DFT results

Crystal & Case & Functional & Remark & Average ΔE of reaction over the coverage range from zero to the present coverage [eV] \\
\hline
Ge(100)-(2×1):H (one H on each dimer atom) with 3.1 H per nm² replaced by F & reaction H(surface) + 1/2 F2(g) → F(surface) + 1/2 H2(g), in-plane supercell area: 1.28 nm2 & HSE06//r2SCAN+rVV10 & r2SCAN+rVV10 missed its lab check on metals & -3.08 \\